Calculated properties

Formula	Symmetry	System	Functional	Remark	Formation energy [eV atom⁻¹]
TaIrRhZn	I$\bar{4}$m2	-	OFR2	doubtful: it includes the strain energy of another functional's geometry	-0.60
Nb$_{2}$Al$_{3}$Pt$_{3}$	Pmmn	superlattice, 2/2 stacking	PBEsol	-	-0.57